Zr-Pd-Sn compound ZrPd₆Sn [Fm3̄m, #225], (331) facet | r2SCAN | surface energy per unit area 1.71 J m-2
GePBr [Pnma, #62] | r2SCAN | theoretical density 3.82 g cm⁻³ | energy of cohesion 3.15 eV/atom
vanadium tungsten molybdenum oxide V₂W₈Mo₂O₃₅ [P1̄, #2] | G0W0 from r2SCAN | computed Eg^G₀W₀ 2.73 eV
titanium iron germanide TiFeGe₂ [Pbam, #55] | r2SCAN | formation energy -0.35 eV/atom